Relaxed structures from a DFT study of Ba on Hf's site next to a vacancy of O in HfO2 (P21/c)

They can include metastable forms and reference structures, such as a clean host or a free molecule. Learned potentials proposed many of the starting structures, and made any amorphous part.

A periodic cell (BaHf47O95, charge -3, net moment 1 μB), relaxed in HSE06:
143
Lattice="-4.2489 10.3633 -5.2169 4.2489 10.3633 5.2169 11.0918 -5.1816 -5.2374" pbc="T T T"
Hf 7.717 5.457 -8.914
O 6.128 6.566 -7.944
O 6.664 3.901 -7.723
O 6.641 9.052 -7.733
O 8.562 0.957 -7.175
O 3.376 6.053 -7.042
O 8.439 11.221 -7.044
O 8.404 6.08 -6.944
Hf 5.077 4.967 -6.762
Hf 5.08 10.155 -6.753
Hf 7.315 2.377 -6.384
Hf 2.173 7.566 -6.288
Hf 7.265 7.583 -6.296
O -1.315 8.63 -6.258
O 8.994 -1.711 -6.067
O 9.043 3.453 -6.093
O 3.915 3.45 -6.032
O 3.942 8.627 -6.04
O 8.99 8.645 -6.029
O 10.82 -3.87 -5.367
O 0.798 6.27 -5.385
O 10.649 11.596 -5.412
O 5.743 1.25 -5.338
O 10.829 1.276 -5.304
O 5.729 6.434 -5.329
O 10.848 6.456 -5.339
O 0.567 11.628 -5.32
O 5.731 11.619 -5.336
O 1.192 9.157 -5.207
O 6.23 3.919 -5.128
O 6.216 9.13 -5.104
O 8.053 1.697 -4.49
O 2.975 6.904 -4.412
O 8.02 6.935 -4.381
O 2.916 12.043 -4.426
O 8.041 12.109 -4.404
O -2.253 12.212 -4.384
Hf 9.753 -2.361 -4.166
Hf 9.764 2.796 -4.156
Hf 9.882 13.151 -4.157
Hf 4.681 2.782 -4.148
Hf 4.658 7.996 -4.13
Hf 9.763 7.994 -4.14
Hf 4.631 13.144 -4.147
Hf -0.467 13.176 -4.138
Ba -0.816 7.705 -3.976
Hf 11.939 10.687 -3.829
Hf 6.86 0.214 -3.713
Hf 11.964 0.23 -3.708
Hf 1.834 5.372 -3.686
Hf 6.878 5.391 -3.712
Hf 11.969 5.396 -3.71
Hf 1.691 10.508 -3.694
Hf 6.889 10.603 -3.7
Hf 6.897 15.752 -3.699
O 8.586 -0.857 -3.436
O 3.528 4.292 -3.414
O 8.593 4.309 -3.44
O 3.469 9.49 -3.415
O 8.585 9.506 -3.435
O -1.613 9.86 -3.404
O 3.485 14.662 -3.445
O 8.618 14.681 -3.432
O 5.312 16.871 -2.751
O 5.31 1.326 -2.722
O 10.394 1.347 -2.726
O 5.344 6.515 -2.732
O 10.392 6.489 -2.742
O 5.303 11.7 -2.727
O 10.327 11.67 -2.683
O 0.204 11.752 -2.699
O 5.789 -1.354 -2.544
O 0.678 3.783 -2.5
O 5.824 3.824 -2.511
O 10.892 3.843 -2.486
O 0.428 6.308 -2.487
O 5.783 9.026 -2.503
O 10.856 8.979 -2.507
O 0.684 14.226 -2.513
O 5.796 14.199 -2.5
O 0.751 9.119 -2.339
O 2.49 0.878 -1.806
O 7.617 0.871 -1.834
O 7.606 6.012 -1.794
O 2.685 6.131 -1.815
O 12.708 6.052 -1.823
O 7.588 11.194 -1.785
O 2.522 11.255 -1.804
O 2.532 16.402 -1.83
Hf 4.192 -0.286 -1.51
Hf 9.329 4.946 -1.527
Hf -0.879 4.97 -1.536
Hf 4.269 4.963 -1.522
Hf 9.343 10.137 -1.541
Hf -0.91 10.2 -1.521
Hf 4.217 10.157 -1.535
Hf -0.914 15.305 -1.536
Hf 4.245 15.308 -1.534
Hf 6.418 2.339 -1.078
Hf 1.329 2.376 -1.092
Hf 11.575 2.383 -1.072
Hf 1.362 7.559 -1.063
Hf 6.451 7.556 -1.095
Hf 11.533 7.552 -1.115
Hf 6.44 12.731 -1.077
Hf 1.336 12.751 -1.091
Hf 1.267 17.856 -1.109
O 8.152 3.426 -0.823
O 3.055 3.477 -0.82
O 13.271 3.471 -0.828
O 8.177 8.598 -0.84
O 3.078 8.658 -0.779
O 3.072 13.801 -0.825
O 4.905 6.433 -0.102
O 9.988 6.426 -0.133
O 4.877 11.595 -0.108
O 5.372 3.917 0.108
O 10.449 3.921 0.114
O 0.219 3.959 0.103
O 5.386 9.096 0.102
O 10.474 9.109 0.091
O 5.384 14.208 0.135
O 0.208 14.282 0.087
O 0.232 19.564 0.061
O 0.219 9.104 0.17
O 2.078 6.902 0.814
O 7.192 6.909 0.802
O 12.286 6.916 0.786
O 2.049 12.111 0.822
O 7.19 12.091 0.806
Hf 3.801 8.003 1.087
Hf 8.908 7.984 1.073
Hf 3.783 13.187 1.092
Hf 6.021 5.397 1.524
Hf 6.011 10.572 1.521
O 7.767 9.545 1.724
O 2.685 14.803 1.72
O 2.603 4.331 1.788
O 2.578 9.488 1.797
O 4.427 6.498 2.479
O 4.422 11.686 2.485
O 4.866 9.044 2.668
Hf 3.353 10.162 3.684

A periodic cell (BaHf47O95, charge -2), relaxed in HSE06:
143
Lattice="-4.2489 10.3633 -5.2169 4.2489 10.3633 5.2169 11.0918 -5.1816 -5.2374" pbc="T T T"
O 6.077 6.569 -7.855
O 6.472 3.672 -7.683
O 6.702 9.04 -7.748
O 8.451 0.834 -7.022
O 3.332 6.023 -7.029
O 8.471 11.248 -7.033
Hf 5.102 4.974 -6.78
O 8.578 6.038 -6.784
Hf 5.097 10.111 -6.773
Hf 7.279 2.346 -6.324
Hf 2.193 7.537 -6.309
Hf 7.321 7.5 -6.334
O 9.042 3.405 -6.093
O 8.998 -1.704 -6.042
O 3.904 3.457 -6.022
O 3.913 8.621 -6.038
O 9.032 8.654 -6.042
O -1.287 8.75 -5.873
O 10.769 -3.834 -5.51
O 0.661 6.399 -5.352
O 5.732 1.245 -5.343
O 10.853 1.268 -5.344
O 5.733 6.418 -5.304
O 10.905 6.457 -5.307
O 0.619 11.632 -5.334
O 5.698 11.602 -5.348
O 10.865 11.553 -5.346
O 6.233 3.921 -5.111
O 1.109 9.095 -5.105
O 6.213 9.102 -5.132
O 8.036 1.722 -4.406
O 2.93 6.919 -4.409
O 8.002 6.971 -4.351
O 2.909 12.094 -4.417
O 8.002 12.057 -4.445
Hf 9.824 -2.446 -4.152
Hf 9.758 2.799 -4.16
Hf 9.759 7.986 -4.151
Hf 9.688 13.143 -4.166
Hf -0.442 13.224 -4.157
Hf 4.661 2.815 -4.149
Hf 4.654 7.991 -4.149
Hf 4.636 13.158 -4.148
Hf -0.414 8.027 -4.036
Ba -3.036 10.307 -3.832
Hf 6.89 0.196 -3.692
Hf 11.993 0.217 -3.712
Hf 1.768 5.393 -3.706
Hf 6.872 5.405 -3.716
Hf 11.977 5.412 -3.712
Hf 1.724 10.582 -3.686
Hf 6.852 10.556 -3.715
Hf 11.986 10.581 -3.719
Hf 6.862 15.76 -3.715
O 3.506 4.345 -3.454
O 8.594 4.332 -3.46
O 8.602 -0.9 -3.43
O 3.486 9.516 -3.437
O 8.585 9.498 -3.428
O 3.484 14.688 -3.433
O 8.545 14.669 -3.437
O 10.402 1.329 -2.75
O 10.393 11.615 -2.764
O 5.308 1.328 -2.726
O 0.202 6.505 -2.705
O 5.311 6.534 -2.722
O 10.389 6.509 -2.735
O 0.207 11.742 -2.705
O 5.305 11.695 -2.742
O 5.292 16.883 -2.742
O 5.779 -1.341 -2.49
O 5.801 3.844 -2.519
O 10.865 3.843 -2.529
O 0.676 3.865 -2.509
O 0.793 8.989 -2.459
O 5.788 9.028 -2.513
O 10.896 9.008 -2.519
O 0.699 14.246 -2.485
O 5.781 14.198 -2.509
O 7.613 0.841 -1.806
O 2.49 0.868 -1.774
O 7.593 6.026 -1.789
O 2.522 6.051 -1.815
O 12.694 6.067 -1.849
O 2.503 11.233 -1.805
O 7.61 11.224 -1.821
O 2.527 16.426 -1.781
Hf 9.335 10.146 -1.551
Hf 4.21 -0.213 -1.499
Hf -0.906 4.965 -1.514
Hf 4.258 4.989 -1.546
Hf 9.323 4.969 -1.543
Hf -0.839 10.113 -1.466
Hf 4.218 10.155 -1.543
Hf -0.899 15.33 -1.521
Hf 4.235 15.323 -1.53
Hf 1.341 2.424 -1.09
Hf 6.44 2.368 -1.104
Hf 11.504 2.372 -1.117
Hf 1.357 7.537 -1.069
Hf 6.442 7.563 -1.092
Hf 11.555 7.564 -1.093
Hf 6.454 12.739 -1.096
Hf 1.328 12.752 -1.08
Hf 1.307 17.93 -1.081
O 3.125 3.481 -0.9
O 8.161 3.432 -0.844
O 13.089 3.54 -0.816
O 3.077 8.637 -0.806
O 8.156 8.641 -0.81
O 3.063 13.819 -0.818
O 9.976 6.44 -0.129
O 4.879 6.456 -0.108
O 4.888 11.62 -0.141
O 0.008 19.259 -0.124
O 10.421 3.926 0.1
O 0.228 3.972 0.09
O 5.404 3.962 0.091
O 0.259 9.093 0.133
O 5.376 9.119 0.09
O 10.46 9.106 0.107
O 0.262 14.271 0.12
O 5.372 14.271 0.109
O 2.054 2.071 0.788
O 2.08 6.924 0.818
O 7.181 6.917 0.805
O 12.293 6.897 0.788
O 2.102 12.077 0.802
O 7.197 12.078 0.804
O 2.019 17.393 0.898
Hf 3.808 8.001 1.082
Hf 8.901 7.992 1.082
Hf 3.801 13.168 1.077
Hf 6.014 5.409 1.533
Hf 6.006 10.581 1.519
O 2.688 4.433 1.771
O 2.606 9.494 1.794
O 7.717 9.469 1.848
O 2.63 14.697 1.784
O 4.461 11.696 2.436
O 4.461 6.547 2.506
O 4.949 9.047 2.672
Hf 3.32 10.15 3.671

A periodic cell (BaHf47O95, charge +1, net moment 1 μB), relaxed in HSE06:
143
Lattice="-4.2489 10.3633 -5.2169 4.2489 10.3633 5.2169 11.0918 -5.1816 -5.2374" pbc="T T T"
O 6.126 6.552 -7.863
O 6.559 3.715 -7.715
O 6.697 9.046 -7.742
O 8.496 11.248 -7.076
O 8.456 0.835 -7.02
O 3.358 6.013 -7.035
Hf 5.134 4.967 -6.787
O 8.569 6.027 -6.767
Hf 5.104 10.123 -6.772
Hf 2.253 7.549 -6.356
Hf 7.289 2.363 -6.323
Hf 7.301 7.524 -6.321
O 9.028 -1.733 -6.053
O 9.059 3.436 -6.133
O 3.912 3.458 -6.009
O 3.932 8.621 -6.044
O 9.031 8.653 -6.027
O -1.317 8.816 -5.789
O 10.873 -3.866 -5.454
O 10.838 1.271 -5.36
O 0.636 6.42 -5.359
O 10.887 11.555 -5.352
O 5.741 1.247 -5.333
O 5.73 6.423 -5.301
O 0.574 11.617 -5.296
O 5.706 11.607 -5.349
O 10.905 6.468 -5.237
O 1.127 9.08 -5.157
O 6.242 3.92 -5.119
O 6.211 9.099 -5.123
O 8.023 12.041 -4.46
O 8.044 1.738 -4.408
O 2.917 6.904 -4.429
O 2.881 12.086 -4.41
O 8.002 6.97 -4.347
Hf 4.676 2.793 -4.154
Hf 9.751 2.802 -4.157
Hf -0.331 7.784 -4.24
O -2.286 12.59 -4.202
Hf 4.645 13.149 -4.158
Hf 9.706 13.15 -4.152
Hf 9.832 -2.46 -4.14
Hf 4.657 7.974 -4.141
Hf 9.737 8.005 -4.112
Hf -0.317 13.241 -4.126
Ba -2.891 10.303 -3.836
Hf 6.907 0.188 -3.705
Hf 11.953 0.217 -3.723
Hf 1.826 5.353 -3.694
Hf 6.872 5.403 -3.712
Hf 1.726 10.568 -3.703
Hf 6.847 10.566 -3.712
Hf 11.973 10.566 -3.701
Hf 6.878 15.746 -3.718
Hf 12.009 5.41 -3.649
O 8.618 4.354 -3.476
O 8.619 -0.897 -3.441
O 3.509 4.301 -3.409
O 3.412 9.463 -3.415
O 8.574 9.501 -3.407
O 8.561 14.649 -3.423
O 3.479 14.681 -3.431
O 10.409 1.336 -2.756
O 10.398 11.638 -2.752
O 5.306 1.311 -2.712
O 0.254 6.482 -2.723
O 5.3 6.517 -2.718
O 10.409 6.525 -2.7
O 0.282 9.076 -2.661
O 0.107 11.702 -2.696
O 5.271 11.678 -2.743
O 5.308 16.87 -2.733
O 5.793 -1.347 -2.524
O 0.684 3.848 -2.519
O 5.807 3.831 -2.513
O 10.881 3.847 -2.526
O 5.751 9.027 -2.511
O 10.902 9.029 -2.515
O 0.698 14.232 -2.496
O 5.783 14.18 -2.524
O 7.613 0.834 -1.809
O 2.524 6.043 -1.803
O 7.594 6.028 -1.787
O 12.729 6.064 -1.818
O 2.415 11.183 -1.803
O 7.603 11.235 -1.825
O 2.542 16.459 -1.777
O 2.481 0.878 -1.71
Hf 4.242 15.301 -1.571
Hf 4.227 -0.209 -1.532
Hf -0.926 4.954 -1.521
Hf 4.26 4.972 -1.527
Hf 9.329 4.974 -1.539
Hf 4.2 10.155 -1.537
Hf 9.33 10.158 -1.539
Hf -0.907 15.323 -1.506
Hf -0.834 10.246 -1.288
Hf 6.459 2.36 -1.116
Hf 11.528 2.374 -1.113
Hf 1.314 2.454 -1.131
Hf 1.322 7.52 -1.078
Hf 6.443 7.564 -1.099
Hf 11.556 7.567 -1.081
Hf 6.462 12.737 -1.091
Hf 1.346 12.769 -1.051
Hf 1.278 17.934 -1.09
O 8.163 3.422 -0.85
O 3.114 3.451 -0.822
O 13.141 3.518 -0.814
O 2.996 8.653 -0.822
O 8.144 8.661 -0.794
O 3.064 13.806 -0.837
O 9.981 6.438 -0.113
O 4.878 6.455 -0.109
O 4.875 11.626 -0.138
O 0.062 19.293 -0.06
O 10.433 3.919 0.093
O 0.237 3.964 0.077
O 5.422 3.966 0.101
O 0.274 9.113 0.129
O 5.326 9.121 0.091
O 10.469 9.104 0.096
O 0.255 14.266 0.122
O 5.368 14.296 0.092
O 2.064 6.886 0.762
O 7.185 6.925 0.8
O 12.312 6.888 0.792
O 2.105 12.088 0.809
O 7.191 12.066 0.818
O 2.03 17.412 0.918
Hf 3.785 7.99 1.068
Hf 8.914 7.987 1.074
Hf 3.81 13.167 1.069
Hf 6.036 5.445 1.53
Hf 5.997 10.573 1.526
O 2.634 4.323 1.75
O 2.615 9.481 1.815
O 2.644 14.717 1.766
O 7.693 9.449 1.879
O 4.441 6.524 2.495
O 4.466 11.703 2.452
O 4.943 9.029 2.688
Hf 3.347 10.144 3.7

A periodic cell (BaHf47O95, charge +2), relaxed in HSE06:
143
Lattice="-4.2489 10.3633 -5.2169 4.2489 10.3633 5.2169 11.0918 -5.1816 -5.2374" pbc="T T T"
O 6.144 6.576 -7.878
O 6.591 3.753 -7.72
O 6.663 9.085 -7.737
O 8.513 11.244 -7.129
O 8.449 0.846 -7.014
O 3.37 6.032 -7.045
Hf 5.146 4.982 -6.789
O 8.56 5.987 -6.731
Hf 5.092 10.128 -6.749
Hf 2.252 7.552 -6.356
Hf 7.282 2.385 -6.325
Hf 7.326 7.539 -6.335
O 9.031 -1.724 -6.052
O 9.068 3.425 -6.118
O 3.907 3.483 -5.998
O 3.924 8.633 -6.031
O 9.035 8.676 -6.014
O -1.322 8.836 -5.77
O 10.812 1.288 -5.355
O 0.634 6.43 -5.359
O 5.737 1.256 -5.332
O 5.742 6.437 -5.311
O 0.575 11.612 -5.292
O 5.716 11.616 -5.345
O 10.884 11.574 -5.341
O 10.903 6.47 -5.236
O 1.127 9.081 -5.155
O 6.239 3.93 -5.117
O 6.215 9.105 -5.122
O 8.05 12.037 -4.477
O 8.027 1.757 -4.398
O 2.932 6.892 -4.435
O 2.869 12.092 -4.407
O 8 6.989 -4.344
Hf 4.676 2.794 -4.155
Hf 9.726 2.827 -4.151
Hf -0.333 7.79 -4.233
Hf 4.648 13.151 -4.153
Hf 9.818 -2.428 -4.136
Hf 4.675 7.967 -4.143
Hf 9.737 8.008 -4.102
Hf -0.215 13.17 -4.138
Hf 9.727 13.177 -4.14
Ba -2.868 10.453 -3.859
Hf 6.898 0.197 -3.71
Hf 11.845 0.265 -3.736
Hf 1.83 5.362 -3.708
Hf 6.872 5.416 -3.713
Hf 1.754 10.538 -3.696
Hf 6.857 10.574 -3.713
Hf 11.97 10.576 -3.69
Hf 6.882 15.752 -3.715
Hf 12.011 5.408 -3.639
O -2.222 13.059 -3.582
O 8.619 4.376 -3.47
O 8.612 -0.88 -3.443
O 3.472 4.254 -3.362
O 3.424 9.447 -3.403
O 8.581 9.509 -3.402
O 3.466 14.679 -3.428
O 8.563 14.652 -3.415
O 5.299 1.313 -2.708
O 10.383 1.365 -2.745
O 0.257 6.474 -2.723
O 5.286 6.499 -2.712
O 10.421 6.531 -2.692
O 0.127 11.662 -2.701
O 5.271 11.677 -2.745
O 10.4 11.662 -2.744
O 5.306 16.871 -2.732
O 0.665 3.857 -2.556
O 0.301 9.056 -2.644
O 5.787 -1.344 -2.524
O 5.799 3.833 -2.51
O 10.887 3.86 -2.515
O 5.76 9.021 -2.509
O 10.904 9.039 -2.511
O 0.633 14.231 -2.511
O 5.778 14.186 -2.528
O 7.606 0.836 -1.807
O 2.519 6.026 -1.804
O 7.597 6.037 -1.787
O 12.755 6.08 -1.818
O 2.427 11.182 -1.799
O 7.609 11.252 -1.833
O 2.532 16.473 -1.781
O 2.47 0.899 -1.692
Hf 4.24 15.311 -1.576
Hf 4.221 -0.208 -1.539
Hf -0.944 4.971 -1.533
Hf 4.246 4.955 -1.517
Hf 9.335 4.985 -1.531
Hf 4.21 10.15 -1.53
Hf 9.329 10.166 -1.536
Hf -0.893 15.349 -1.451
Hf -0.829 10.228 -1.275
Hf 1.282 2.501 -1.21
Hf 6.481 2.364 -1.131
Hf 11.546 2.382 -1.107
Hf 1.324 7.511 -1.078
Hf 6.443 7.564 -1.098
Hf 11.56 7.574 -1.08
Hf 6.465 12.745 -1.094
Hf 1.287 17.955 -1.073
Hf 1.343 12.755 -1.047
O 8.171 3.426 -0.851
O 13.167 3.523 -0.812
O 2.988 8.646 -0.809
O 8.138 8.674 -0.785
O 3.043 13.82 -0.844
O 3.079 3.406 -0.725
O -0.14 1.376 -0.208
O 4.875 6.45 -0.106
O 9.986 6.445 -0.107
O 4.877 11.63 -0.143
O 0.092 19.338 -0.033
O 10.441 3.92 0.096
O 0.244 3.983 0.057
O 5.427 3.973 0.099
O 0.281 9.11 0.143
O 5.317 9.119 0.098
O 10.47 9.108 0.097
O 0.256 14.281 0.123
O 5.359 14.305 0.078
O 2.08 6.816 0.75
O 7.184 6.931 0.801
O 12.327 6.887 0.785
O 2.104 12.083 0.797
O 7.192 12.059 0.812
O 2.035 17.407 0.916
Hf 3.797 13.175 1.042
Hf 3.775 7.98 1.071
Hf 8.916 7.993 1.074
Hf 6.041 5.462 1.532
Hf 5.996 10.574 1.518
O 2.431 4.086 1.748
O 2.614 9.469 1.831
O 2.631 14.717 1.767
O 7.681 9.448 1.89
O 4.464 11.713 2.439
O 4.412 6.497 2.496
O 4.94 9.023 2.693
Hf 3.36 10.149 3.701

A periodic cell (BaHf47O95, charge +1, net moment 1 μB), relaxed in HSE06:
143
Lattice="-4.2489 10.3633 -5.2169 4.2489 10.3633 5.2169 11.0918 -5.1816 -5.2374" pbc="T T T"
O 6.12 6.584 -7.881
O 6.569 3.749 -7.716
O 6.662 9.083 -7.742
O 8.505 11.237 -7.11
O 8.443 0.846 -7.017
O 3.354 6.038 -7.036
Hf 5.135 4.986 -6.789
O 8.563 5.976 -6.742
Hf 5.089 10.117 -6.746
Hf 7.276 2.382 -6.328
Hf 2.219 7.548 -6.329
Hf 7.344 7.52 -6.347
O 9.071 3.395 -6.1
O 9.011 -1.708 -6.043
O 3.906 3.484 -6.003
O 3.909 8.634 -6.024
O 9.036 8.674 -6.022
O -1.304 8.793 -5.827
O 5.731 1.257 -5.337
O 10.82 1.281 -5.344
O 5.745 6.434 -5.315
O 10.897 6.447 -5.287
O 0.614 6.458 -5.338
O 0.595 11.624 -5.31
O 5.715 11.613 -5.344
O 10.868 11.572 -5.339
O 6.236 3.929 -5.115
O 1.108 9.104 -5.118
O 6.218 9.103 -5.127
O 8.044 12.045 -4.47
O 8.021 1.748 -4.398
O 2.936 6.899 -4.423
O 2.884 12.102 -4.41
O 8 6.985 -4.349
Hf 4.668 2.802 -4.153
Hf 9.804 -2.419 -4.141
Hf 9.728 2.824 -4.148
Hf -0.369 7.911 -4.115
Hf 4.684 7.967 -4.149
Hf 9.746 7.996 -4.122
Hf -0.208 13.158 -4.144
Hf 4.649 13.158 -4.145
Hf 9.725 13.179 -4.144
Ba -2.923 10.49 -3.874
Hf 6.889 0.202 -3.706
Hf 11.851 0.267 -3.734
Hf 1.796 5.389 -3.715
Hf 6.873 5.415 -3.715
Hf 11.992 5.402 -3.671
Hf 1.788 10.534 -3.683
Hf 6.863 10.569 -3.716
Hf 11.974 10.581 -3.7
Hf 6.873 15.758 -3.709
O -2.204 13.072 -3.552
O 8.606 4.362 -3.46
O 8.601 -0.882 -3.434
O 3.458 4.266 -3.374
O 3.484 9.476 -3.414
O 8.59 9.506 -3.413
O 3.472 14.685 -3.425
O 8.555 14.66 -3.418
O 5.299 1.319 -2.715
O 10.382 1.36 -2.74
O 0.22 6.474 -2.711
O 5.286 6.498 -2.713
O 10.413 6.521 -2.713
O 0.181 11.652 -2.721
O 5.293 11.685 -2.743
O 10.399 11.659 -2.748
O 5.296 16.877 -2.729
O 0.657 3.863 -2.56
O 5.778 -1.342 -2.503
O 5.789 3.836 -2.511
O 10.881 3.857 -2.512
O 0.644 8.983 -2.507
O 5.788 9.016 -2.508
O 10.9 9.027 -2.514
O 0.633 14.221 -2.516
O 5.776 14.197 -2.517
O 7.608 0.838 -1.806
O 2.51 6.021 -1.807
O 7.598 6.036 -1.789
O 12.741 6.08 -1.835
O 2.483 11.204 -1.797
O 7.613 11.247 -1.829
O 2.518 16.454 -1.788
O 2.46 0.896 -1.684
Hf 4.234 15.332 -1.55
Hf 4.21 -0.211 -1.524
Hf -0.946 4.98 -1.529
Hf 4.233 4.954 -1.524
Hf 9.334 4.981 -1.531
Hf 4.232 10.146 -1.527
Hf 9.332 10.16 -1.541
Hf -0.889 15.349 -1.455
Hf -0.823 10.147 -1.37
Hf 1.267 2.502 -1.223
Hf 6.482 2.364 -1.132
Hf 11.539 2.378 -1.105
Hf 1.343 7.522 -1.076
Hf 6.446 7.56 -1.097
Hf 11.558 7.569 -1.088
Hf 1.336 12.734 -1.061
Hf 6.464 12.748 -1.098
Hf 1.303 17.95 -1.062
O 8.172 3.431 -0.847
O 13.152 3.529 -0.814
O 3.036 8.632 -0.799
O 8.146 8.664 -0.791
O 3.036 13.828 -0.837
O 3.07 3.399 -0.727
O -0.193 1.404 -0.253
O 4.879 6.445 -0.108
O 9.982 6.447 -0.112
O 4.884 11.631 -0.145
O 0.077 19.332 -0.05
O 10.44 3.923 0.101
O 0.244 3.979 0.057
O 5.424 3.972 0.095
O 5.346 9.12 0.102
O 10.467 9.11 0.104
O 0.258 14.279 0.116
O 5.354 14.31 0.082
O 0.273 9.092 0.151
O 2.098 6.815 0.784
O 7.184 6.933 0.807
O 12.317 6.887 0.782
O 2.096 12.075 0.791
O 7.189 12.069 0.814
O 2.035 17.378 0.897
Hf 3.785 13.178 1.036
Hf 3.787 7.978 1.078
Hf 8.913 7.999 1.079
Hf 6.042 5.454 1.531
Hf 5.998 10.575 1.516
O 2.445 4.101 1.746
O 2.609 9.472 1.82
O 2.618 14.7 1.78
O 7.695 9.47 1.874
O 4.464 11.716 2.425
O 4.416 6.491 2.498
O 4.94 9.024 2.687
Hf 3.345 10.147 3.686

A periodic cell (BaHf47O95, charge +2), relaxed in HSE06:
143
Lattice="-4.2489 10.3633 -5.2169 4.2489 10.3633 5.2169 11.0918 -5.1816 -5.2374" pbc="T T T"
O 6.144 6.571 -7.883
O 6.591 3.748 -7.725
O 6.664 9.08 -7.742
O 8.513 11.238 -7.133
O 8.449 0.841 -7.019
O 3.37 6.027 -7.05
Hf 5.146 4.977 -6.794
Hf 5.092 10.123 -6.754
O 8.56 5.982 -6.735
Hf 2.252 7.547 -6.36
Hf 7.282 2.38 -6.329
Hf 7.326 7.534 -6.339
O 9.031 -1.729 -6.057
O 9.068 3.42 -6.123
O 3.907 3.479 -6.003
O 3.924 8.628 -6.036
O 9.035 8.671 -6.018
O -1.322 8.831 -5.775
O 10.812 1.283 -5.359
O 0.634 6.425 -5.364
O 5.716 11.611 -5.35
O 5.737 1.251 -5.337
O 5.742 6.432 -5.315
O 0.575 11.608 -5.297
O 10.884 11.57 -5.346
O 10.903 6.465 -5.24
O 1.127 9.076 -5.159
O 6.239 3.925 -5.121
O 6.216 9.1 -5.126
O 8.05 12.032 -4.482
O 8.027 1.752 -4.403
O 2.932 6.887 -4.44
O 2.869 12.087 -4.411
O 8 6.984 -4.348
Hf 4.676 2.789 -4.16
Hf 9.726 2.822 -4.155
Hf -0.333 7.785 -4.237
Hf 4.648 13.146 -4.158
Hf 9.818 -2.433 -4.141
Hf 4.675 7.962 -4.148
Hf 9.737 8.004 -4.107
Hf -0.215 13.165 -4.143
Hf 9.727 13.172 -4.145
Ba -2.868 10.448 -3.863
Hf 6.898 0.192 -3.714
Hf 11.845 0.26 -3.741
Hf 1.83 5.357 -3.713
Hf 6.872 5.412 -3.718
Hf 1.754 10.534 -3.7
Hf 6.857 10.569 -3.718
Hf 11.97 10.571 -3.694
Hf 6.882 15.747 -3.72
Hf 12.011 5.403 -3.644
O -2.223 13.054 -3.588
O 8.619 4.372 -3.475
O 8.612 -0.885 -3.447
O 3.472 4.249 -3.367
O 3.424 9.443 -3.408
O 8.581 9.505 -3.406
O 8.563 14.648 -3.42
O 3.466 14.674 -3.432
O 5.299 1.308 -2.713
O 10.384 1.36 -2.749
O 0.257 6.469 -2.728
O 5.286 6.495 -2.717
O 10.421 6.526 -2.696
O 0.127 11.658 -2.705
O 5.271 11.672 -2.749
O 10.4 11.657 -2.749
O 5.306 16.866 -2.737
O 0.666 3.852 -2.561
O 0.301 9.052 -2.649
O 5.787 -1.349 -2.529
O 5.799 3.828 -2.514
O 10.887 3.855 -2.52
O 5.76 9.017 -2.514
O 10.904 9.034 -2.516
O 0.632 14.227 -2.516
O 5.779 14.181 -2.533
O 7.607 0.831 -1.811
O 2.52 6.022 -1.809
O 7.597 6.033 -1.792
O 12.755 6.075 -1.822
O 2.427 11.177 -1.804
O 7.609 11.247 -1.838
O 2.532 16.468 -1.786
O 2.471 0.895 -1.696
Hf 4.24 15.306 -1.58
Hf 4.221 -0.213 -1.544
Hf -0.944 4.966 -1.537
Hf 4.246 4.951 -1.522
Hf 9.335 4.98 -1.535
Hf 4.21 10.145 -1.535
Hf 9.329 10.162 -1.54
Hf -0.893 15.344 -1.456
Hf -0.829 10.223 -1.279
Hf 1.283 2.496 -1.214
Hf 6.481 2.36 -1.135
Hf 11.546 2.377 -1.111
Hf 1.324 7.506 -1.082
Hf 6.443 7.559 -1.103
Hf 11.56 7.569 -1.085
Hf 6.465 12.741 -1.099
Hf 1.343 12.751 -1.052
Hf 1.287 17.951 -1.077
O 8.171 3.421 -0.855
O 13.167 3.518 -0.817
O 2.989 8.641 -0.813
O 8.138 8.669 -0.79
O 3.043 13.815 -0.849
O 3.079 3.401 -0.73
O -0.14 1.372 -0.213
O 4.876 6.445 -0.111
O 9.986 6.44 -0.112
O 4.877 11.625 -0.147
O 0.092 19.333 -0.038
O 10.441 3.915 0.091
O 0.244 3.978 0.052
O 5.427 3.969 0.094
O 0.281 9.105 0.138
O 5.317 9.115 0.094
O 10.47 9.103 0.093
O 0.256 14.276 0.119
O 5.359 14.3 0.073
O 2.081 6.811 0.745
O 7.184 6.926 0.797
O 12.327 6.882 0.78
O 2.104 12.078 0.793
O 7.192 12.054 0.807
O 2.035 17.402 0.911
Hf 3.797 13.17 1.038
Hf 3.776 7.975 1.066
Hf 8.916 7.988 1.07
Hf 6.041 5.457 1.527
Hf 5.996 10.569 1.514
O 2.43 4.08 1.742
O 2.614 9.465 1.826
O 2.631 14.712 1.763
O 7.681 9.443 1.885
O 4.464 11.708 2.434
O 4.413 6.493 2.491
O 4.941 9.018 2.688
Hf 3.36 10.144 3.697
